Computed values

InCdPS (space group R3m, no. 160) by r²SCAN+rVV10 → distance between the nearest indium and phosphorus atoms 2.52 Å, distance between the nearest cadmium and phosphorus atoms 2.53 Å, distance between the nearest indium and sulfur atoms 2.53 Å
Au$_{2}$Ba$_{5}$ (space group C2/c, no. 15) by r²SCAN → distance between the nearest barium and gold atoms 3.30 Å
cesium rubidium technetium fluoride (CsRbTcF6) (space group #163) by r²SCAN → distance between the nearest technetium and fluorine atoms 1.95 Å, distance between the nearest rubidium and fluorine atoms 2.82 Å, distance between the nearest cesium and fluorine atoms 2.99 Å
K$_{2}$MnSO$_{4}$F$_{3}$ (space group Pbcn, no. 60) by r²SCAN+U → distance between the nearest sulfur and oxygen atoms 1.46 Å, distance between the nearest manganese and fluorine atoms 1.82 Å, distance between the nearest potassium and oxygen atoms 2.69 Å
PZT 80/20 (space group P1, no. 1) by r²SCAN → distance between the nearest titanium and oxygen atoms 1.85 Å, distance between the nearest zirconium and oxygen atoms 2.00 Å, distance between the nearest lead and oxygen atoms 2.41 Å
Zr3IrZn2 (space group P-3m1) by r²SCAN → distance between the nearest zirconium and iridium atoms 2.86 Å, distance between the nearest zirconium and zinc atoms 2.86 Å
NpCu$_{2}$Cs$_{3}$Cl$_{9}$ (space group P-3m1, no. 164) by r²SCAN+U+rVV10 → distance between the nearest copper and chlorine atoms 2.31 Å, distance between the nearest neptunium and chlorine atoms 2.61 Å, distance between the nearest cesium and chlorine atoms 3.54 Å
Ru$_{2}$NbHf (space group Pmma, no. 51) by r²SCAN → distance between the nearest niobium and ruthenium atoms 2.72 Å, distance between the nearest hafnium and ruthenium atoms 2.74 Å
Y$_{6}$Ge$_{2}$As$_{3}$Se (space group C2/m, no. 12) by r²SCAN → distance between the nearest yttrium and arsenic atoms 2.87 Å, distance between the nearest yttrium and germanium atoms 2.89 Å, distance between the nearest yttrium and selenium atoms 2.96 Å
Cu2SbTe (space group P-6m2) by r²SCAN → NN Cu–Cu separation 2.55 Å, distance between the nearest copper and antimony atoms 2.73 Å, distance between the nearest copper and tellurium atoms 2.77 Å
In$_{2}$YSr (space group P4/mmm, no. 123) by r²SCAN → distance between the nearest strontium and indium atoms 3.37 Å, distance between the nearest yttrium and indium atoms 3.37 Å
CrPd2Pt (space group I-4m2) by r²SCAN → distance between the nearest chromium and palladium atoms 2.75 Å, distance between the nearest palladium and platinum atoms 2.75 Å
GaNiSc$_{4}$ (space group P2$_{1}$/m, no. 11) by r²SCAN → distance between the nearest scandium and nickel atoms 2.44 Å, distance between the nearest scandium and gallium atoms 2.78 Å
Al$_{2}$Ga$_{4}$Ag$_{2}$Mg$_{3}$ (space group P-3m1, no. 164) by r²SCAN → distance between the nearest silver and gallium atoms 2.58 Å, distance between the nearest gallium and aluminum atoms 2.61 Å, distance between the nearest magnesium and gallium atoms 2.82 Å
Sn$_{4}$AuPd$_{3}$Ba$_{2}$ (space group P-4m2, no. 115) by r²SCAN → distance between the nearest palladium and tin atoms 2.74 Å, distance between the nearest gold and tin atoms 2.75 Å, distance between the nearest barium and palladium atoms 3.60 Å
BiGdF$_{6}$ (space group Amm2, no. 38) by r²SCAN → distance between the nearest bismuth and fluorine atoms 2.27 Å, distance between the nearest gadolinium and fluorine atoms 2.34 Å